At the HSE06 hybrid DFT level, CrZn12 (Im-3) (remark: not the ground state) shows a density of states within about 0.4 eV of the Fermi energy of 0.305 states/eV per atom, a spin polarisation near the Fermi level of 3.72 % and a largest single-site spin moment (m$_{max}$) of 3.884 Bohr magnetons.

According to GGA-PBEsol, Cu4NiSi2S7 (C2) (at 3 GPa) has a density of states within about 0.4 eV of the Fermi energy of 0.447 states/eV per atom, a spin polarisation near the Fermi level of -14.14 % and a largest single-site spin moment (m$_{max}$) of 0.585 Bohr magnetons.

At the HSE06 hybrid DFT level, Cu$_{10}$Au$_3$AgMg$_2$ (Cm) (remark: doubtful: this method may have relaxed the cell to another structure than the given one) shows a density of states within about 0.4 eV of the Fermi energy of 0.243 states/eV per atom.

According to GGA-PBEsol, IrAlO4 (Pmmm) (Pmmm order with 50% unlike pairs) has a density of states within about 0.4 eV of the Fermi energy of 0.396 states/eV per atom, a spin polarisation near the Fermi level of -2.84 %, a G$_{Hill}$ of 113.2 GPa, a VRH Young's modulus of 294.7 GPa, a maximum zone-centre phonon frequency ω$_{max}$ of the modelled cell of 792.4 cm-1 and a largest single-site spin moment (m$_{max}$) of 0.204 Bohr magnetons.

At the GGA-PBEsol level, anticotunnite Mg$_2$Si (at 8 GPa) shows a density of states within about 0.4 eV of the Fermi energy of 0.213 states/eV per atom.

At the DFT-LDA level, Ta6W5Nb (Immm) (-1.5% biaxial strain in the (001) plane) shows a density of states within about 0.4 eV of the Fermi energy of 0.832 states/eV per atom.

According to GGA-PBEsol, Hf$_2$Ca$_3$Se$_7$ (I4/mmm) has a density of states within about 0.4 eV of the Fermi energy of 0.143 states/eV per atom.

According to GGA-PBEsol, Rh$_6$Nb$_7$ (R$\bar{3}$m) has a density of states within about 0.4 eV of the Fermi energy of 0.882 states/eV per atom.

According to GGA-PBEsol, TiV3Si2C6 (P3m1) (on the lattice of TiMo3Si2C6) (remark: doubtful: the average over energy may be far from the value at the Fermi level itself, and can even change the other way) has a density of states within about 0.4 eV of the Fermi energy of 0.479 states/eV per atom.

At the HISS level, Ti3HfC3 (Cmcm) shows a density of states within about 0.4 eV of the Fermi energy of 0.308 states/eV per atom.

At the MS-B86bl level, Heusler SnCo$_2$Hf (Fm$\bar{3}$m) shows a density of states within about 0.4 eV of the Fermi energy of 0.220 states/eV per atom, a spin polarisation near the Fermi level of 85.50 % and a largest single-site spin moment (m$_{max}$) of 1.146 Bohr magnetons.

According to DFT-LDA, TaHf$_3$S$_2$Te$_5$Se (Pm) (+3% biaxial strain in the (010) plane) has a density of states within about 0.4 eV of the Fermi energy of 0.411 states/eV per atom.

According to optB88-vdW, TaSe$_5$ (Cmcm) (+1% biaxial strain in the (100) plane) has a density of states within about 0.4 eV of the Fermi energy of 0.352 states/eV per atom.

According to GGA-PBEsol, Ir$_2$FeNb$_3$Ti$_6$ (Cmmm) has a density of states within about 0.4 eV of the Fermi energy of 0.909 states/eV per atom, a spin polarisation near the Fermi level of 1.99 % and a largest single-site spin moment (m$_{max}$) of 0.256 Bohr magnetons.

According to GGA-PBEsol, V4O9 (Pnma) (+1.5% uniaxial strain along [010]) has a density of states within about 0.4 eV of the Fermi energy of 0.323 states/eV per atom, a spin polarisation near the Fermi level of 52.48 %, a largest single-site spin moment (m$_{max}$) of 0.768 Bohr magnetons, an energy difference ΔE with respect to the unstrained lattice of 2.015 meV atom⁻¹ and a stress along the uniaxial loading direction (positive for tension) of 3.784 GPa.

According to GGA-PBEsol, Co$_2$FeB (Pnma) has a density of states within about 0.4 eV of the Fermi energy of 0.951 states/eV per atom, a spin polarisation near the Fermi level of -49.89 % and a largest single-site spin moment (m$_{max}$) of 2.269 Bohr magnetons.

At the r²SCAN+rVV10 level, W$_2$Se$_3$I$_2$Br$_2$ (P1) shows a density of states within about 0.4 eV of the Fermi energy of 0.512 states/eV per atom.

At the SOGGA level, Hf$_6$SiAs$_2$ (P3) shows a density of states within about 0.4 eV of the Fermi energy of 0.457 states/eV per atom.

At the r²SCAN+SOC level, Pt$_2$SnWS$_8$ (C2/m) shows a density of states within about 0.4 eV of the Fermi energy of 0.334 states/eV per atom.

According to DFT-LDA, SnIr$_4$Sc$_2$Ge (P4/nmm) (remark: doubtful) has a density of states within about 0.4 eV of the Fermi energy of 0.203 states/eV per atom.

At the MS0 level, NiRu$_2$Hf$_3$ (I4/mmm) (I4/mmm order with 67% unlike pairs) shows a density of states within about 0.4 eV of the Fermi energy of 0.606 states/eV per atom.

According to GGA-PBEsol, PbScBa$_6$O$_2$ (I4/mmm) has a density of states within about 0.4 eV of the Fermi energy of 1.070 states/eV per atom.

At the GGA-PBEsol level, Zn$_2$AuEu$_2$Sb$_3$ (P6$_3$/mmc) (at 0.5 GPa) shows a density of states within about 0.4 eV of the Fermi energy of 1.825 states/eV per atom, a spin polarisation near the Fermi level of 92.06 % and a largest single-site spin moment (m$_{max}$) of 6.567 Bohr magnetons.

According to DFT-LDA, PtCoNi2Si8 (R-3m) (at 6 GPa) has a density of states within about 0.4 eV of the Fermi energy of 0.215 states/eV per atom.